First-principles data

rhombohedral CuCdZn₅O₇ (R3m) was studied in DFT (PBEsol), where its E_f equals -1.2 eV/atom. monoclinic C₁₂H₉NOS₂ (P2₁/c) (under an applied pressure of 1 GPa) was studied in HSE06+D3(BJ), where its effective mass of electrons equals 3.45 m_0. monoclinic Y₂FeC₂ (C2/m) (ferromagnetic order) was studied in DFT (PBEsol), where its density of states N(E) averaged over approximately EF ± 0.2 eV equals 0.606 states/eV per atom, its spin polarization near the Fermi level equals 10.16 % and its largest single-site spin moment (m_max) equals 0.635 μB. Within SCAN, tetragonal V₆ON₅ (I4/mmm) is found to have a density of states N(E) averaged over approximately EF ± 0.4 eV of 0.698 states/eV per atom. GdCoPb5 (P4/mmm) was studied in DFT (PBEsol), where its atomic volume equals 25 Å³ per atom. tetragonal Ag₄TiTe₄ (I4̄2m) was studied in r2SCAN meta-GGA, where its E_f equals -0.3 eV/atom. monoclinic Zr₂WTiTe₈ (C2/m) (-1.5% (100) biaxial strain) was studied in DFT-LDA, where its density of states N(E) averaged over approximately EF ± 0.4 eV equals 0.568 states/eV per atom. Within r2SCAN meta-GGA, Rb2Pb2PAs (P3m1) is found to have an effective mass of electrons of 0.26 m_0. ScIn2Ga2N5 (Immm) was studied in r2SCAN meta-GGA, where its atomic volume equals 11 Å³ per atom. Within PET-OMat-S+D3(BJ) (machine-learned potential), trigonal Ga₃Se₂S (P3m1) is found to have an E_f of -0.6 eV/atom. monoclinic NbAu₆Ag (C2/m) (-3.6% uniaxial strain parallel to [001]) was studied in PET-MAD-S 1.6 (machine-learned potential), where its atomic volume equals 18 Å³ per atom. Within DFT (PBEsol), rhombohedral TiVWCo₉ (R3m) is found to have an atomic volume of 11 Å³ per atom.